Simulation summary

[PET-MAD-S 1.6 (machine-learned potential)] In1 Ru3 Si2 (P4/mmm): elastic constant C44 = 92.94 GPa, Poisson's ratio (Hill average) = 0.272, longitudinal speed of sound in a polycrystal = 5.902 km/s, transverse speed of sound in a polycrystal = 3.302 km/s, elastic Debye temperature = 456.5 K
[r²SCAN+rVV10] NiSnIn (Imma): volume = 19.5 Å³/atom
[DFT (LDA)] rhombohedral WS2, +3% [1-100]/[11-20] shear strain: computed band gap = 1.01 eV; vs experiment: unstrained WS2 (3R, R3m): optical gap 2.07 eV
[DFT (LDA)] Ge1 Si4 Sn3 (R3m), +2% (0001) biaxial strain, out-of-plane dimension fixed: density of states within about 0.2 eV of the Fermi level = 0.158 states/eV per atom
[BLYP] ScZrRuPt (F-43m): density of states within about 0.2 eV of the Fermi level = 0.778 states/eV per atom, mean Fermi velocity = 4.362 10⁵ m/s
[DFT-HSE06] AgIn2PSe2 (I-4m2), +1% biaxial strain in the (001) plane: computed band gap = 0.82 eV
[LAK] Cu1 Ga2 Pd3 (P4/mmm): volume = 14.9 Å³/atom
[r²SCAN+rVV10] Ca1 Cu1 Si2 (P63/mmc) (remark: doubtful: the k-mesh, or the interpolation on it, may be too coarse): density of states within about 0.2 eV of the Fermi level = 0.261 states/eV per atom